a-GaZnO (Ga:Zn = 2:1), O atom (bonded to 1 Ga and 2 Zn; 3.52 Å from the defect) at interstitial H (charge -1; as H on metal; nearest metals Zn at 1.6 Å, Ga at 1.8 Å, Ga at 2.9 Å, Zn at 3.1 Å and Zn at 3.2 Å); HSE06 on r2SCAN geometries (remark: such values missed their lab check; a learned potential made the glass; usually not the lowest form at this charge); ¹⁷O quadrupole coupling C_Q (eQV_zz/h) 4.62 MHz
N-site Cl at the (11-21) twin boundary in TaN (WC structure type), one solute atom per 0.66 nm²; PBEsol (remark: not checked against measurements); energy change on moving the solute from a substitutional site in bulk TaN to the most stable segregation site -1.48 eV
one adsorbed Pd atom on an Au(100) substrate; RPBE (remark: the same calculation in r2SCAN+rVV10 missed its lab check on barriers); hopping barrier along the easiest diffusion direction 0.783 eV; exchange diffusion barrier with a surface atom 0.271 eV
shorted MFM stack of RuAl(110)/o-Hf0.5Zr0.5O2(001) (Pca21)/RuAl(110), 8 cation planes thick, ordered alloy, CsCl-type RuAl strained to fit the film, abrupt single-domain model, polarization counted from cubic fluorite, with 1/2 O removed and 1/2 F added for each outermost cation at its top interface, polarized away from the top interface; PBEsol with a finer k-mesh on r2SCAN+rVV10 geometries (remark: the same calculation in HSE06 missed its lab check); n-type SBH (polarization away from the interface) 1.31 eV; n-type Schottky barrier with polarisation pointing towards the interface 1.46 eV; Φp (P pointing away from the interface) 2.74 eV; Schottky barrier for holes ΦBp (P toward the contact) 2.59 eV
the gas-phase oxidative addition Mo(CH2CHCHCH2)2 + H2O → MoH(CH2CHCHCH2)2(OH); r2SCAN-D4//ωB97X-D3(BJ) (remark: the same calculation in ωB97M-V missed its lab check on activation energies); enthalpy of activation at 298 K (triplet pathway, from separated reactants) 77.0 kJ/mol
amorphous In-Ga oxide (In:Ga = 2:1), O atom (bonded to 2 In and 1 Ga; 3.27 Å from the defect) (the lower in shift of 2 such) at an O vacancy holding one H (charge -1; as H on metal; the missing O was bonded to 1 In and 2 Ga; nearest metals In at 1.7 Å, Ga at 1.9 Å, Ga at 2.4 Å, In at 3.2 Å and Ga at 3.4 Å); r2SCAN (remark: not checked against measurements; a learned potential made the glass; it may ionize in a larger cell; metals trap two of the electrons, and in HSE06 such forms are almost never as stable as charge +1; without the cell's charged background, about 0.2 eV higher per unit of positive charge; with the core hole its sign may differ); initial-state oxygen 1s core-electron binding energy minus its mean value in the film without defects -0.27 eV; O 1s binding energy shift without final-state effects, relative to the same atom in the absence of the defect -0.10 eV
wurtzite aluminum nitride, lithium-on-aluminum substitution next to a titanium-on-aluminum substitution, charge +1, spin 1, about C1 symmetry, nucleus: Al with 4 N at 1.86 to 1.89 Å, 1.89 Å from the atom with the most spin; r2SCAN on HSE06 geometries (remark: the ground state is unsure); net unpaired spin inside the atomic Voronoi polyhedron -0.004 electrons
(101) surface of α-cristobalite SiO2 with a single-silanol density of 4.9 nm⁻², surface O atom (bonded to Si, and to Sb of the adsorbate; 0.3 Å below the adsorbate-free surface's top heavy atom) beside the adsorbed product of the step O-Sb(OEt)2* + H2O → O-Sb(OH)(OEt)* + EtOH (earlier: Sb(OEt)3 binds at O-H and loses OEt as EtOH), coverage 0.61 per nm²; PBEsol ΔSCF on r2SCAN+rVV10 geometries (remark: its lab check passed, but had no case like this; the product may have lower forms; less sure, as electrons probably drifted into a level that the hole pulls down); binding energy Eb of the oxygen 1s level with respect to the vacuum level of the surface without adsorbates (calibrated to one measured line) 537.33 eV; O 1s binding energy shift relative to the substrate peak -0.61 eV
H–I bond cleavage (HI* → H* + I*) on the O-covered (14.5 atoms/nm²) Si termination of tetragonal WSi2(112), 1.24 nm² cell; harmonic transition-state theory on rev-vdW-DF2 (remark: this method missed its lab check on clean surfaces' barriers; the surface itself rearranges; the layer has a lower arrangement that the search missed; the barrier may be too high, as the path starts above the reactants' lowest state; the layer rearranges into a higher form than its reference, and a lower one may exist; may include a further rebuilding of the surface); log10(kf/s⁻¹) at 200 °C -7.6; log10(kf/s⁻¹) at 300 °C -4.1; log10(kf/s⁻¹) at 400 °C -1.6
OsAl intermetallic (Pm-3m, no. 221), free-standing 1.48 nm thick (110) film, 7 atomic layers, 300 K, current along [1-10]; r2SCAN (remark: not checked against measurements); ballistic conductance per unit width 18.0 G₀/nm; Sharvin conductance per unit cross section GSh/A 0.942 ×10¹⁵ S/m²; ratio of ballistic conductance per cross-sectional area to that of the bulk 0.694; fraction of bulk conductivity at the same constant scattering time 0.535
reaction in which H2O2 in water oxidizes the cadmium–selenium bond of the CdSe model cluster Cd(OH)(H2O)2-SeH, 3 further explicit waters, etchant at 1 mol/L, a second alternative to the lowest path found, multistep oxidation; ωB97M-V/C-PCM//B3LYP-D4 (remark: this method missed its lab check; the vibrations don't confirm a saddle; probably too high, as this functional overestimates saddles with a long O-O bond; the metal has fewer neighbors than in many solids, so may react far more easily than its film; the metal may hold too few waters; ωB97M-V's barriers on metals are below measured ones); free energy of activation ΔG_act (25 °C, max. rise from reactants or any prior minimum) 136.4 kJ/mol
gas-phase oxidative addition Ir(EtCp)(CO) + SiH2Cl2 → Ir(SiH2Cl)(EtCp)Cl(CO); ωB97X-D3(BJ); Hirshfeld charge q_Ir in reactant 1 0.02 e; R_Si–Cl (reacting bond in reactant 2) 2.04 Å; Si–Cl Mayer bond order in the second reactant (reacting bond) 1.18; Hirshfeld charge on Si in the second reactant 0.35 e
bare Ir(111), C atom (bonded to H and 2 C, and to Ir of the surface; C-C 1.45 to 1.50 Å, C-surface Ir 2.18 Å) of intact adsorbed Ir(acac)3, coverage 0.63 per nm²; r2SCAN ΔSCF on r2SCAN+rVV10 geometries (remark: its lab check passed, but had no case like this); EB(C 1s) (EF = 0, calibrated to one experimental line) 283.74 eV
SiO2 on biaxially strained Si0.75Ge0.25(001) (in-plane lattice constant of Si), Si dangling bond (backed by two Si and one Ge, a centre of the Pb family) near the interface, 0.9 Å into the Si0.75Ge0.25 from interface 1, total charge 0, reaction: Si• + HF → Si-F + H; r2SCAN (remark: one path at one site in one model; not checked against measurements); energy of the separated products relative to the separated reactants 0.25 eV
bare Rh(111) slab, Mo atom (in Cl2MoO; bonded to O and 2 Cl, and to 2 Rh of the surface) of reacted MoOCl4 (split into Cl2MoO (on Rh) and 2 × Cl (on Rh)), coverage 1.01 per nm²; r2SCAN ΔSCF on r2SCAN+rVV10 geometries (remark: not checked against measurements; other products may be lower; less sure for a transition metal in a compound); ΔBE(Mo 3d5/2) vs. Mo bonded to O and 4 Cl in MoOCl4(g) (adsorbate-free surface work function added) -5.62 eV; initial-state part of the Mo 3d5/2 shift (relative to Mo bonded to O and 4 Cl in gaseous MoOCl4, after adding the adsorbate-free surface's work function) -2.23 eV; final-state (screening) part of the Mo 3d5/2 shift (relative to Mo bonded to O and 4 Cl in gaseous MoOCl4, after adding the adsorbate-free surface's work function) -3.39 eV
alpha-Al2O3 (R-3c), Ca on Al's site next to Ca on Al's site, charge -1, spin 1/2, about C1 symmetry, nucleus: O with 2 Al at 1.85 to 1.92 Å and 2 Ca at 2.12 to 2.22 Å, with the most spin; HSE06; ¹⁷O hyperfine coupling (Axx + Ayy + Azz)/3 -68.3 MHz; axial component of the ¹⁷O hyperfine tensor, (A∥ − A_iso)/2 -82.2 MHz; ¹⁷O quadrupole coupling constant -8.73 MHz; quadrupolar asymmetry parameter ηQ 0.66; net unpaired spin inside the atomic Voronoi polyhedron 0.504 electrons; s-orbital spin population in the atom's PAW sphere 0.012 electrons